Computed values

1. clean GaAs (110) facet, neutral Bi atom on As's site, 1.35 nm² simulation cell: RPBE//r2SCAN+rVV10 (remark: r2SCAN+rVV10 missed its lab check) surface segregation energy from the 6th atomic layer, negative if favorable -0.87 eV, segregation energy from the sixth atomic layer to the second atomic layer, negative if favourable -0.16 eV, total-energy difference E$_{3rd}$ layer − E$_{6th}$ layer -0.15 eV, energy change on moving the atom from the sixth to the fourth layer -0.02 eV
2. chlorine-terminated Ge(110) surface, neutral Sn atom on Ge's site, 1.36 nm² simulation cell: HSE06-D3(BJ)//r2SCAN+rVV10 (remark: r2SCAN+rVV10 missed its lab check; includes the strain of a crowded layer) surface segregation energy from the 6th atomic layer, negative if favorable -0.04 eV, segregation energy from the sixth atomic layer to the second atomic layer, negative if favourable -0.02 eV, total-energy difference E$_{3rd}$ layer − E$_{6th}$ layer -0.03 eV, energy change on moving the atom from the sixth to the fourth layer -0.03 eV
3. clean GaAs (110) facet, neutral Si atom on As's site, 1.35 nm² simulation cell: HSE06-D3(BJ)//r2SCAN+rVV10 (remark: r2SCAN+rVV10 missed its lab check; its electronic state is in doubt) surface segregation energy from the 6th atomic layer, negative if favorable -0.24 eV, segregation energy from the sixth atomic layer to the second atomic layer, negative if favourable -0.08 eV, total-energy difference E$_{3rd}$ layer − E$_{6th}$ layer -0.02 eV, energy change on moving the atom from the sixth to the fourth layer -0.04 eV
4. pristine GaAs(110) surface with +3.0% strain applied in the surface plane, neutral In atom on Ga's site, 1.44 nm² simulation cell: HSE06-D3(BJ)//r2SCAN+rVV10 (remark: r2SCAN+rVV10 missed its lab check) surface segregation energy from the 6th atomic layer, negative if favorable -0.12 eV, segregation energy from the sixth atomic layer to the second atomic layer, negative if favourable -0.03 eV, total-energy difference E$_{3rd}$ layer − E$_{6th}$ layer -0.02 eV, energy change on moving the atom from the sixth to the fourth layer 0.01 eV